DFT results

Q: What does PBEsol give for ordered Ba0.5Sr0.5RuO3 [Imm2] (at a pressure of 20 GPa)?
A: The total magnetic moment per atom is 0.24 Bohr magnetons per atom.

Task: estimate the PBE result for ZnSiO3 [C2/m] (+3% [010] uniaxial strain).
Answer: m_e* 0.30 m_e

Task: estimate the PET-OMAD-S (machine-learned potential) result for W2Ta3 [Fmmm] (-3% [100] uniaxial strain).
Answer: strain energy 9.042 meV atom⁻¹ and uniaxial stress (+ tensile, − compressive) -6.100 GPa

Task: estimate the r²SCAN result for ordered Sc0.5In0.5N [R-3m].
Answer: volume per atom 12.1 Å³ per atom

Task: estimate the PET-OMat-S (machine-learned potential) result for MgZn2O3 [Cm] (+2% (001) biaxial strain).
Answer: strain energy 6.007 meV atom⁻¹ and mean biaxial stress (tension positive) 3.757 GPa

Q: What does LDA give for Ge5SSe2Te2 [P1] (Cm order with 40% unlike pairs) (remark: doubtful: it includes the strain energy of another functional's geometry)?
A: The energy difference ΔE with respect to the Cm arrangement having 0% dissimilar-atom pairs is 3.254 meV atom⁻¹.

Task: estimate the MACE-MPA-0 (machine-learned potential) result for CoAgNi [P3m1] (-0.75% uniaxial strain along [0001]).
Answer: strain energy 0.499 meV atom⁻¹ and uniaxial stress (+ tensile, − compressive) -1.609 GPa

Task: estimate the PBE result for tetragonal zircon BiVO4 (+1.2% (001) biaxial strain).
Answer: strain energy 1.859 meV atom⁻¹ and mean biaxial stress (tension positive) 1.793 GPa

Task: estimate the PBEsol+U result for CoZnTe2 [P-4m2] (+3% (001) biaxial strain).
Answer: maximum local spin moment 2.312 Bohr magnetons

Q: What does TPSS give for AgAl [P-6m2]?
A: The DOS near E_F (about ±0.2 eV) is 0.237 states/eV per atom and the mean Fermi velocity ⟨v_F⟩ is 10.12 10⁵ m/s.

Q: What does HSE06@PBE give for ZrSi2O6 [C222] (-2% [010] uniaxial strain)?
A: The calculated minimum vertical band gap is 6.974 eV.

Task: estimate the PBE result for NbSiC2 [R3m] (sheared by +3.6% between the [11-20] and [1-100] axes).
Answer: DOS near E_F (about ±0.2 eV) 0.471 states/eV per atom, mean Fermi velocity ⟨v_F⟩ 3.303 10⁵ m/s, strain energy 6.278 meV atom⁻¹ and shear stress τ 4.497 GPa